When a neutral vacancy on the Sc sublattice (site 1 of 2) in GaInSc2O6 in R3 (40-atom supercell, referenced to the pure elements) is calculated with r2SCAN, the defect formation enthalpy ΔH_f is 14.08 eV.